Ba$_{3}$Al$_{2}$Sb$_{4}$ in Pnnm
functional: r²SCAN
V/N: 37.0 A^3/atom

Cd4SiAs4 in P21
functional: r2SCAN+rVV10
V/N: 24.4 A^3/atom

Cu$_{4}$Zn$_{3}$Al in Im$\bar{3}$m
functional: r²SCAN
V/N: 12.5 A^3/atom

Mg4SnAs2Se3 in I-4m2
functional: r²SCAN
V/N: 26.8 A^3/atom

BaSr$_{2}$Be$_{4}$Si$_{4}$B$_{4}$O$_{21}$ in Pmn2$_{1}$
functional: r²SCAN
V/N: 10.0 A^3/atom

Cu$_{2}$Mg$_{2}$Hg$_{3}$CdGa$_{2}$Te$_{10}$ in C2
functional: r2SCAN+rVV10
V/N: 31.2 A^3/atom

BaCaTaN3 in Cc
functional: r²SCAN
V/N: 18.8 A^3/atom

Cs$_{4}$MgSb$_{2}$ in R$\bar{3}$m
functional: r2SCAN+rVV10
V/N: 55.3 A^3/atom

NaReO4 in I41/a
functional: r2SCANh
V/N: 13.7 A^3/atom

Li$_{4}$YMg$_{12}$Al$_{12}$ in I$\bar{4}$3m
functional: r²SCAN
V/N: 19.5 A^3/atom

Ru$_{4}$BeSi$_{2}$ in Pnma
functional: r²SCAN
V/N: 12.2 A^3/atom

Zr2CdC in R-3m
functional: PBEsol
V/N: 17.7 A^3/atom

NaCa2 in P-3m1
functional: r²SCAN
V/N: 42.5 A^3/atom

Ba3AgBi4O12 in Im-3
functional: r²SCAN
V/N: 16.0 A^3/atom

RuPt$_{2}$P$_{6}$ in P$\bar{3}$1m
functional: r²SCAN
V/N: 16.0 A^3/atom

CaY$_{6}$O$_{6}$N$_{2}$ in Fm$\bar{3}$m
functional: r²SCAN
V/N: 14.6 A^3/atom